Simulation summary

Q: What does ωB97X-D3(BJ) give for the gas-phase silylation Rh(EtCp)(cod) + SiH4 → Rh(SiH3)(cod) + EtCpH (EtCpH: 1-ethylcyclopentadiene, cod: 1,5-cyclooctadiene)?
A: The S(TS) − ΣS(isolated starting reactants) at 298 K and 1 bar for step 2 of 2 on the singlet path is -137.2 J/(mol K) and the ZPE(TS) − ΣZPE(separated reactants) for step 2 of 2 on the singlet path is 0.6 kJ/mol.

Task: estimate the ωB97X-D3(BJ) result for the exchange reaction ZrF4(g) + SiH2Cl2(g) → ZrHF3(g) + SiHCl2F(g).
Answer: S(TS) − ΣS(isolated starting reactants) at 298 K and 1 bar for step 2 of 2 on the singlet path -160.9 J/(mol K) and ZPE(TS) − ΣZPE(separated reactants) for step 2 of 2 on the singlet path 1.3 kJ/mol